Simulation summary

Q: What does HSE06 give for Cd substituting for In (site 3 of 3) in In7Te10 (space group R32) (1 in 14)?
A: The computed largest gap near EF is 1.593 eV and the computed energy separation between the highest filled and lowest empty states is 0.000 eV.

Task: estimate the BEEF-vdW result for β-BaV2P4O14.
Answer: computed largest gap near EF 2.368 eV and computed energy separation between the highest filled and lowest empty states 0.272 eV

Q: What does DD-RSH-CAM give for the Ge(Ga) defect in Ga2Se2Te (space group #109) (1 in 16) (remark: doubtful)?
A: The computed largest gap near EF is 1.071 eV.

Task: estimate the HISS result for the neutral Cd(Zn) defect (site 3 of 3) in CdZn5O6 (space group #12) (24-atom cell).
Answer: computed largest gap near EF 3.041 eV and computed energy separation between the highest filled and lowest empty states 3.041 eV

Task: estimate the Hartree-Fock result for SnSiGe2 (space group #26).
Answer: computed largest gap near EF 5.351 eV and computed energy separation between the highest filled and lowest empty states 5.351 eV

Task: estimate the TPSSh result for the neutral Va(Rb) defect (next to 4 As, 2 Cs, 4 Cu and 5 Rb) in CsRb3Cu2As2 (space group #6) (32-atom cell).
Answer: computed largest gap near EF 1.228 eV, total spin magnetic moment of the cell 1 μ_B and largest local spin magnetic moment μ_spin 0.067 μ_B

Task: estimate the r²SCAN0 result for the Hf(La) defect in Rb3LaCl6 (space group #148) (1 in 4).
Answer: computed largest gap near EF 4.689 eV, computed energy separation between the highest filled and lowest empty states 2.823 eV, total spin magnetic moment of the cell 1 μ_B and largest local spin magnetic moment μ_spin 0.589 μ_B

Task: estimate the HSE06 result for the Pd(Rh) defect in half-Heusler ScRhTe (1 in 8).
Answer: computed largest gap near EF 0.866 eV and computed energy separation between the highest filled and lowest empty states 0.000 eV